Computed values

compound & space group & system & experimental value & method & result \\
\hline
Ta2O5 & Pmmn & - & Ta2O5 (phase not stated): thermal conductivity = 0.12 W/(m K) (cross-plane, 0.5-2.0 um sputtered film on silicon) & Boltzmann equation in the hybrid HSE06 & κ_C/(κ_P + κ_C) at room temperature (phonon BTE, HSE06) 3.81 %; ratio of maximum to minimum directional lattice thermal conductivity at room temperature from the Boltzmann transport equation with HSE06 3.23; LTC in the most thermally resistive direction at room temperature from the phonon Boltzmann equation at the HSE06 level 5.89 W/m-K; mean relative phonon linewidth at room temperature (BTE, HSE06) 2.32 %; average lattice thermal conductivity at room temperature (HSE06) 12.2 W/m-K \\
Cu5As & #65 & - & - & r²SCAN & λ_ep⟨(ħω)²⟩ 92.6 meV²; logarithmic moment ω_log of the Eliashberg spectral function at the r2SCAN level 14.5 meV \\
Ba4CaZr5O15 & #123 & - & - & G0W0 with spin-orbit coupling & calculated E_g 5.1 eV \\
Rb2PdO2(0 0 1) surface & #71 & - & - & r²SCAN & ionization energy 1.1 eV \\
Ca2ScO3(0 1 0) surface & #71 & - & - & r²SCAN+rVV10 & surface energy per unit area 0.8 J m⁻² \\
CsPbLaF6 & P3 & - & - & PBE0 & magnetic moment per atom 0.0 μ_B/atom \\
Sb2AsTe & #164 & - & - & r²SCAN+rVV10 & ρ 6.39 g/cm³; energy relative to the most stable decomposition products 21 meV per atom; crystal binding energy relative to isolated atoms 2.83 eV atom⁻¹; density of states at the Fermi level 0.12 per eV per atom \\
samarium calcium oxyborate & #8 & - & - & r²SCAN+rVV10 & bulk modulus K 111 GPa \\
Zn2MoO4(SO3) & P21 & temperature: 300 & - & r²SCAN & κ_L,c(300 K) from DFT (r2SCAN) + phonon BTE 1.16 W/m-K \\
ZnIn2SnO6 & #146 & - & - & PBEsol, with the gap widened to HSE06's & high-frequency dielectric constant with the band gap corrected to the HSE06 value 4.2; total (electronic + ionic) dielectric constant with the gap shifted to that of HSE06 14.0 \\
ZnGa2GeN4 & I-42m & - & - & r²SCAN & r2SCAN-BTE phonon thermal conductivity at room temperature, maximised over all directions 88.58 W/m-K \\
CuGaSnSe4 & I-4 & (110) surface & - & r²SCAN & surface energy per unit area 0.5 J m⁻² \\